Within RPBE-D3//r²SCAN+rVV10, BF3 adsorbed on fluorinated α-Al2O3(0001), with 15.3 bridging F per nm² (coverage 0.73 per nm², intact) (remark: not checked against measurements) is found to have an adsorption energy E_ads (negative = exothermic) of -0.16 eV.
Within HSE06-D3//r²SCAN+rVV10, SF4 adsorbed on hydroxylated α-quartz SiO2(0001) with 9.7 geminal OH groups per nm² (associative (non-dissociative) adsorption at 0.70 nm⁻²) (remark: the same calculation in r2SCAN+rVV10 missed its lab check) is found to have an adsorption energy E_ads (negative = exothermic) of -0.28 eV.
adsorbed NH3 on Rh(111) with preadsorbed Cl at 7.0 atoms/nm² (1.01 nm² of surface per periodic cell) was studied in optB88-vdW//rev-vdW-DF2 (remark: the same calculation in rev-vdW-DF2 missed its lab check on clean surfaces), where its E_ads (negative if bound) equals -1.20 eV and its change in adsorbate binding energy from the clean surface (positive = weakened, negative = strengthened) equals -0.07 eV.
Within r²SCAN+rVV10//rev-vdW-DF2, C6H6 adsorbed at the Ru/Si-terminated (110) face of CsCl-type RuSi (remark: the same calculation in rev-vdW-DF2 missed its lab check) is found to have an E_ads (negative if bound) of -0.82 eV and a formation energy w.r.t. CH4(g) + H2(g) of 6.44 eV.
Zn(Me-amd)(C2H5) adsorbed on Ni(111) (Me-amd: N,N'-dimethylacetamidinate) was studied in rev-vdW-DF2 (remark: this method missed its lab check; some starts fell apart, so it may be short-lived), where its E_ads (negative if bound) equals -2.53 eV and its ΔEf [Zn(s), CH4(g), NH3(g), H2(g) reference] equals 4.12 eV.
Within rev-vdW-DF2, SiI2 adsorbed on the Si-terminated NbSi2(10-12) surface (remark: this method missed its lab check; the surface itself rearranges; some starts fell apart, so it may be short-lived) is found to have an E_ads (negative if bound) of -2.43 eV and a formation energy taking HI(g), SiH4(g) and H2(g) as reference states of -2.51 eV.
SiH4 adsorbed on the fluorinated m-HfO2(-111) surface with a surface F density of 18.3 nm⁻² (associative (non-dissociative) adsorption at 0.76 nm⁻²) was studied in HSE06-D3//r²SCAN+rVV10 (remark: not checked against measurements; the surface is metastable, as it has a lower form), where its adsorption energy E_ads (negative = exothermic) equals -0.37 eV.
MoO2(acac)2 adsorbed on Mo(110) precovered with 4.6 H per nm² (1.75 nm² cell, acac: acetylacetonate) was studied in r²SCAN+rVV10//rev-vdW-DF2 (remark: the same calculation in rev-vdW-DF2 missed its lab check on clean surfaces; an adsorbed state may be short-lived), where its E_ads (negative if bound) equals -6.49 eV and its change in adsorbate binding energy from the clean surface (positive = weakened, negative = strengthened) equals 0.18 eV.
Mo((CH3)3CN)2(N(CH3)2)2 adsorbed on Si-terminated tetragonal MoSi2(112) precovered with 15.7 Si per nm² (1.65 nm² of surface per periodic cell) was studied in optB88-vdW//rev-vdW-DF2 (remark: the same calculation in rev-vdW-DF2 missed its lab check on clean surfaces; the surface itself rearranges; the layer rearranges into a lower form than its reference; the search may have missed a lower arrangement of the layer; the layer is metastable), where its E_ads (negative if bound) equals -3.38 eV.
Hf(OMe)4 adsorbed on TiN(111), with a full layer of NH in the places of the next N (associative (non-dissociative) adsorption at 1.08 nm⁻²) was studied in vdW-DF2 (remark: not checked against measurements; an idealized termination; counts from the monomer, though the vapour can be largely dimers), where its adsorption energy E_ads (negative = exothermic) equals -0.35 eV.
Within RPBE-D3//r²SCAN+rVV10, clean NiO(100) with adsorbed AlCl3 (associative (non-dissociative) adsorption at 0.73 nm⁻²) (remark: not checked against measurements; no Hubbard U; counts from the monomer, though the vapour can be largely dimers) is found to have an adsorption energy E_ads (negative = exothermic) of -2.58 eV.
Within ωB97M-V//r²SCAN+rVV10, atomically adsorbed oxygen on bare α-MoO3(010) (adsorbate loading of 0.77 per nm²) (remark: not checked against measurements) is found to have an adsorption energy E_ads (negative = exothermic) of -1.77 eV and a ΔE_ads relative to ½ O2(g) of 0.90 eV.